Computed values

formula & system & functional & remark & d$_{min}$(C–H) [Å] & maximum bond distance r$_{max}$(C–H) [Å] & r(C-N) [Å] & height z (z = 0 at the top heavy atom of the adsorbate-free surface) [Å] \\
\hline
Ru(0001) surface with a 1/4 ML p(2×2) oxygen adlayer in hcp hollow sites & C atom (in C2H6N; bonded to 3 H and N; one of 2 alike) of reacted Sn(NMe2)4 (split into C6H18N3Sn (on Ru) and C2H6N (on Ru)), coverage = 0.99/nm2 & r2SCAN+rVV10 & other products may be lower & 1.09 & 1.10 & 1.45 & 1.7 \\